Calculated properties

orthorhombic CdBaO2 (Pnma), (001) surface, film 17.9 angstroms in thickness
functional: optB88-vdW
remark: doubtful: it includes the strain energy of another functional's geometry
surface energy γ: 1.19 J/m2

monoclinic BiSe2 (C2/m), 2D slab, 2-layer
functional: DFT-LDA
electron affinity (EA): 4.27 eV